First-principles data

| Compound | Space group | Case | Method | Remark | Defect formation energy [eV] |
|---|---|---|---|---|---|
| rhombohedral LiYS₂ | R3̄m, No. 166 | neutral Cu interstitial defect, 28 atoms per supercell, pure elements as reference | MACE-MPA-0+D3(BJ) (machine-learned potential) | - | 1.20 |
| trigonal TiSSe | P3m1, No. 156 | neutral missing Se atom, 27 atoms per supercell, pure elements as reference | r2SCAN+rVV10 | doubtful: it includes the strain energy of another functional's geometry | 2.15 |
| tetragonal Sc₃Y₂N₅ | I4/mmm, No. 139 | neutral missing Sc atom (site 2 of 2), 50 atoms per supercell, pure elements as reference | PBE | - | 8.44 |
| tetragonal TiHfCN | P4/mmm, No. 123 | neutral N-on-C antisite defect, (001) biaxial strain ε = -1% (indexed on the ordered crystal's axes), 32 atoms per cell, elemental reference states | PBEsol | - | -1.84 |
| tetragonal Sc₃InN₄ | I4/mmm, No. 139 | neutral native N interstitial, 32 atoms per supercell, pure elements as reference | MACE-MPA-0 (machine-learned potential) | - | 3.24 |
| orthorhombic W₂MoSi₆ | C222, No. 21 | neutral Mo-on-W antisite defect, 36 atoms per supercell, pure elements as reference | SCAN | doubtful: it includes the strain energy of another functional's geometry | -0.66 |
| VW2N3 | Amm2 | neutral N vacancy (next to 6 W), 30-atom cell, from the pure elements | PET-MAD-S 1.6 (machine-learned potential) | - | 0.69 |
| orthorhombic CuAl₄ | Immm, No. 71 | neutral missing Cu atom, Al-rich case, periodic cell with 35 atoms | PBE+D3(BJ) | doubtful: it includes the strain energy of another functional's geometry | 0.94 |
| ThGaSi | I-4m2 | neutral Si-on-Ga antisite, 30-atom cell, from the pure elements | r2SCAN+D3(BJ) | doubtful: it includes the strain energy of another functional's geometry | 0.11 |
| double perovskite Sr₂AlTaO₆ | - | neutral missing Sr atom, 40 atoms per supercell, pure elements as reference | PBE | - | 8.13 |
| triclinic In₆P₅Sb | P1, No. 1 | neutral missing In atom (site 6 of 6), 36 atoms per supercell, pure elements as reference | r²SCAN | doubtful: it includes the strain energy of another functional's geometry | 4.21 |
| rhombohedral AlInO₃ | R3c, No. 161 | neutral missing O atom, 40 atoms per supercell, pure elements as reference | SevenNet-l3i5+D3(BJ) (machine-learned potential) | - | 5.40 |
| rhombohedral Mg₂AsI | R3m, No. 160 | neutral missing As atom, 28 atoms per supercell, pure elements as reference | LAK | doubtful: it includes the strain energy of another functional's geometry | 3.06 |
| InN | F-43m | neutral In vacancy, 32-atom cell, N-rich | PBEsol | doubtful | 6.46 |
| rhombohedral TiHf₃C₃N | R3m, No. 160 | neutral missing C atom (site 2 of 3), 32 atoms per supercell, pure elements as reference | PBE | - | 1.46 |
| trigonal PbSi₅C₆ | P3m1, No. 156 | neutral Cu interstitial defect, 36 atoms per supercell, pure elements as reference | MACE-MPA-0 (machine-learned potential) | - | 3.19 |
| PbSbO2Br | I4mm | neutral Br vacancy, 25-atom cell, from the pure elements | PBE | - | 2.41 |
| HgZnSeSO8 | Pm | neutral H interstitial, 24-atom cell, from the pure elements | MACE-MPA-0 (machine-learned potential) | - | -0.77 |
| pyrite-type PtBi2 | Pa-3 | neutral Pt vacancy, 24-atom cell, Bi-rich | RPBE | doubtful: it includes the strain energy of another functional's geometry | 0.64 |
| monoclinic ZnSiO₃ | C2/m, No. 12 | neutral missing Si atom, 30 atoms per supercell, pure elements as reference | SevenNet-l3i5 (machine-learned potential) | - | 12.77 |
| orthorhombic Sn₂GeSi₅ | Cmm2, No. 35 | neutral Si-on-Sn antisite defect, 32 atoms per supercell, pure elements as reference | PBEsol | - | -0.25 |
| monoclinic SnPtS₄ | P2/m, No. 10 | neutral S-on-Pt antisite defect, -2.25% biaxial strain in the (001) plane ({10-10} of the parent hexagonal lattice), 24-atom supercell, relative to the pure elements | rev-vdW-DF2 | - | 2.10 |
| rhombohedral GaAl₃N₄ | R3̄m, No. 166 | neutral missing Ga atom, 32 atoms per supercell, pure elements as reference | MACE-MPA-0 (machine-learned potential) | - | 3.35 |
| orthorhombic TiMo₂Si₆ | C222, No. 21 | neutral missing Ti atom, 36 atoms per supercell, pure elements as reference | optB88-vdW | doubtful: it includes the strain energy of another functional's geometry | 2.86 |